At the r²SCAN+rVV10 level, the reaction Ba* + F* + HCOOH(g) → Ba(HCOO)* + HF(g) at a top Ba atom (originally bonded to 7 F) on BaF2 (111) (1.48 nm² slab cell) (remark: not checked against measurements) shows an energy of reaction for ligand uptake of 0.19 eV.

According to RPBE//r²SCAN+rVV10, the reaction Al(py)* + pyridine(g) → Al(py)2* (py = pyridine) at a top Al atom (originally bonded to 5 F) on amorphous AlF3 model (1.39 nm² slab cell) (remark: not checked against measurements; a state may be metastable; one site of one small amorphous model) has an energy of reaction for ligand uptake of -0.74 eV.

According to ωB97M-V//r²SCAN+rVV10, the reaction Sc(CH3CN)* + CH3CN(g) → Sc(CH3CN)2* at a top Sc atom (originally bonded to 5 F) on ScF3(100) at its fivefold site (1.62 nm² slab cell) (remark: not checked against measurements; a state may be metastable; includes a rearrangement of the surface) has an energy of reaction for ligand uptake of -0.47 eV.

According to RPBE//r²SCAN+rVV10, the reaction Si* + F* + Zn(C2H5)2(g) → Si(C2H5)* + ZnF(C2H5)(g) at a top Si atom (originally bonded to 3 N and 1 F) on Si3N4(0001) (beta phase) with surface concentrations of 6.0 × 10¹⁴ F/cm² and 6.0 × 10¹⁴ NH/cm² (1.50 nm² slab cell) (remark: not checked against measurements) has an energy of reaction for ligand uptake of 0.63 eV.

According to rev-vdW-DF2//r²SCAN+rVV10, the reaction Si(HCOO)3* + HCOOH(g) → Si(HCOO)4* + H* (on O) at a top Si atom (originally bonded to 4 O) on a-SiO2, 1.4 free OH per square nanometre (1.45 nm² slab cell) (remark: not checked against measurements; a state is an ion pair, not a neutral adsorbed molecule; a state may be metastable; another Si also takes a fifth neighbour, which the equation doesn't show; one patch of a glass that a learned potential made; the site is in a strained three-membered ring; the surface is metastable, as it has a lower form) has an energy of reaction for ligand uptake of -0.81 eV.

According to ωB97M-V//r²SCAN+rVV10, the reaction Zr(SCH3)* + F* + CH3SH(g) → Zr(SCH3)2* + HF(g) at a top Zr atom (originally bonded to 6 F; already out on the surface, 6.4 Å from its lattice site) on F-covered monoclinic ZrO2(-111), 18.0 F atoms/nm² (rebuilt surface, 1.33 nm² simulation cell) (remark: not checked against measurements; a state may be metastable; includes a rearrangement of the surface; the surface has many rebuilt forms, and lower ones may exist; the surface is metastable, as it has a lower form) has an energy of reaction for ligand uptake of 0.05 eV.

At the RPBE//r²SCAN+rVV10 level, the reaction Sn(OCH3)3* + F* + CH3OH(g) → Sn(OCH3)4* + HF(g) at a top Sn atom (originally bonded to 5 O and 1 F) on fluorinated (110) surface of rutile SnO2 bearing 9.3 F atoms per nm² (1.29 nm² slab cell) (remark: not checked against measurements; a state may be metastable; sensitive to the slab's thickness) shows an energy of reaction for ligand uptake of 0.65 eV.

According to rev-vdW-DF2//r²SCAN+rVV10, the reaction Al(SCH3)2* + F* + CH3SH(g) → Al(SCH3)3* + HF(g) at a top Al atom (originally bonded to 3 F and 3 O) on fluorinated α-Al2O3(0001) with 10.2 F/nm² (rebuilt surface, 1.37 nm² simulation cell) (remark: not checked against measurements; a state may be metastable; the surface has many rebuilt forms, and lower ones may exist) has an energy of reaction for ligand uptake of 0.59 eV.

At the RPBE//r²SCAN+rVV10 level, the reaction Zr(hfac)3* + F* + Hhfac(g) → Zr(hfac)4* + HF(g) at a top Zr atom (originally bonded to 6 F) on amorphous ZrF4 model (1.39 nm² slab cell) (remark: not checked against measurements; a state may be metastable; crowded by its periodic images; one site of one small amorphous model) shows an energy of reaction for ligand uptake of 0.79 eV.

At the ωB97M-V//r²SCAN+rVV10 level, the reaction Ga* + Hdmae(g) → Ga(dmae)* + H* (on O) (dmae = 2-dimethylaminoethoxide) at a top Ga atom (originally bonded to 3 O) on bare beta-Ga2O3(010) (1.37 nm² slab cell) (remark: not checked against measurements; the surface is metastable, as it has a lower form) shows an energy of reaction for ligand uptake of -4.33 eV.

According to HSE06-D3(BJ)//r²SCAN+rVV10, the reaction Y(HCOO)* + F* + HCOOH(g) → Y(HCOO)2* + HF(g) at a top Y atom (originally bonded to 3 O and 3 F) on fluorine-terminated bixbyite-type Y2O3(111) with a F surface density of 3.1 nm⁻² (1.94 nm² slab cell) (remark: not checked against measurements; a state may be metastable) has an energy of reaction for ligand uptake of 0.10 eV.

According to HSE06-D3(BJ)//r²SCAN+rVV10, the reaction TiI* + F* + HI(g) → TiI2* + HF(g) at a top Ti atom (originally bonded to 4 O and 2 F) on anatase TiO2(101) fluorinated to 10.3 F per nm² (1.16 nm² slab cell) (remark: not checked against measurements; a state may be metastable) has an energy of reaction for ligand uptake of 0.34 eV.

At the HSE06-D3(BJ)//r²SCAN+rVV10 level, the reaction Sr* + F* + SiBr4(g) → SrBr* + SiFBr3(g) at a top Sr atom (originally bonded to 7 F) on SrF2(111) (1.29 nm² cell) (remark: not checked against measurements) shows an energy of reaction for ligand uptake of -0.90 eV.

According to RPBE//r²SCAN+rVV10, the reaction Mg* + en(g) → Mg(en)* (en = ethylenediamine) at a top Mg atom (originally bonded to 5 F) on MgF2 (110) (1.58 nm² slab cell) (remark: not checked against measurements) has an energy of reaction for ligand uptake of -1.45 eV.

At the RPBE//r²SCAN+rVV10 level, the reaction Zr(NMe2)2* + F* + HNMe2(g) → Zr(NMe2)3* + HF(g) at the added Zr atom (originally bonded to 6 F) on β-ZrF4(100) bearing one additional ZrF4 unit (1.54 nm² slab cell) (remark: not checked against measurements; a state may be metastable) shows an energy of reaction for ligand uptake of 1.10 eV.

At the HSE06-D3(BJ)//r²SCAN+rVV10 level, the reaction Cd* + F* + SiBr4(g) → CdBr* + SiFBr3(g) at a top Cd atom (originally bonded to 7 F) on CdF2 (111) (1.50 nm² slab cell) (remark: not checked against measurements) shows an energy of reaction for ligand uptake of -1.62 eV.

At the RPBE//r²SCAN+rVV10 level, the reaction Ga(OCH3)* + F* + Si(CH3)3(OCH3)(g) → Ga(OCH3)2* + SiF(CH3)3(g) at a top Ga atom (originally bonded to 6 F) on GaF3 (01-12) facet at its site of sixfold coordination (2.01 nm² slab cell) (remark: not checked against measurements; a state may be metastable) shows an energy of reaction for ligand uptake of -0.25 eV.

At the RPBE//r²SCAN+rVV10 level, the reaction Ga* + Cl* + HI(g) → GaI* + HCl(g) at a top Ga atom (originally bonded to 3 N and 2 Cl) on GaN(0001), with three Cl for every four top Ga atoms (1.05 nm² cell) (remark: not checked against measurements; the polar slab has an unscreened field) shows an energy of reaction for ligand uptake of -0.10 eV.

According to rev-vdW-DF2//r²SCAN+rVV10, the reaction NiI* + Cl* + HI(g) → NiI2* + HCl(g) at the added Ni atom (originally bonded to 4 Cl) on NiCl2(10-14) + 1 NiCl2 unit (1.44 nm² slab cell) (remark: not checked against measurements; a lower magnetic state may exist; its electronic state is in doubt) has an energy of reaction for ligand uptake of -0.36 eV.

At the ωB97M-V//r²SCAN+rVV10 level, the reaction Hf* + F* + Sn(acac)2(g) → Hf(acac)* + SnF(acac)(g) at a top Hf atom (originally bonded to 6 F) on HfF4(-111) (1.78 nm² cell) (remark: not checked against measurements) shows an energy of reaction for ligand uptake of -1.10 eV.

According to ωB97M-V//r²SCAN+rVV10, the reaction Sn* + F* + Zn(C2H5)2(g) → Sn(C2H5)* + ZnF(C2H5)(g) at a top Sn atom (originally bonded to 6 F) on SnF4 (001) (1.65 nm² slab cell) (remark: not checked against measurements) has an energy of reaction for ligand uptake of -1.36 eV.

At the rev-vdW-DF2//r²SCAN+rVV10 level, the reaction LaBr2* + Cl* + HBr(g) → LaBr3* + HCl(g) at a top La atom (originally bonded to 8 Cl) on LaCl3(10-10) (1.96 nm² cell) (remark: not checked against measurements) shows an energy of reaction for ligand uptake of 0.00 eV.

At the HSE06-D3(BJ)//r²SCAN+rVV10 level, the reaction Fe(HCOO)* + HCOOH(g) → Fe(HCOO)2* + H* (on O) at a top Fe atom (originally bonded to 5 O) on bare alpha-Fe2O3(01-12) (1.35 nm² slab cell) (remark: not checked against measurements; a state may be metastable) shows an energy of reaction for ligand uptake of -1.59 eV.

At the r²SCAN+rVV10 level, the reaction HfBr3* + F* + SiBr4(g) → HfBr4* + SiFBr3(g) at a top Hf atom (originally bonded to 6 F) on amorphous HfOF2 (1.39 nm² cell) (remark: not checked against measurements; a state may be metastable; one site of one small amorphous model) shows an energy of reaction for ligand uptake of 0.12 eV.

According to rev-vdW-DF2//r²SCAN+rVV10, the reaction Ni(OCH3)* + F* + Si(CH3)3(OCH3)(g) → Ni(OCH3)2* + SiF(CH3)3(g) at a top Ni atom (originally bonded to 5 F) on NiF2 (110) (1.20 nm² slab cell) (remark: not checked against measurements) has an energy of reaction for ligand uptake of -0.46 eV.

According to rev-vdW-DF2//r²SCAN+rVV10, the reaction In* + THF(g) → In(THF)* at a top In atom (originally bonded to 3 O and 3 F) on fluorine-terminated bixbyite-type In2O3(111) with a F surface density of 3.4 nm⁻² (1.78 nm² slab cell) (remark: not checked against measurements; a state may be metastable) has an energy of reaction for ligand uptake of -0.48 eV.

According to r²SCAN+rVV10, the reaction In(SCH3)2* + F* + CH3SH(g) → In(SCH3)3* + HF(g) at a top In atom (originally bonded to 6 F) on InF3 (01-12) (1.17 nm² slab cell) (remark: not checked against measurements; a state may be metastable) has an energy of reaction for ligand uptake of 0.44 eV.

At the RPBE//r²SCAN+rVV10 level, the reaction CoCl2* + NH3(g) → CoCl2(NH3)* at a top Co atom (originally bonded to 5 O) on clean CoO(100) surface (1.42 nm² slab cell) (remark: not checked against measurements) shows an energy of reaction for ligand uptake of -0.25 eV.

According to HSE06-D3(BJ)//r²SCAN+rVV10, the reaction Cu* + Cl* + CF3COOH(g) → Cu(CF3COO)* + HCl(g) at a top Cu atom (originally bonded to 3 Cl) on CuCl (110) (1.60 nm² slab cell) (remark: not checked against measurements; the whole slab distorted, so it may not be the real surface) has an energy of reaction for ligand uptake of 1.04 eV.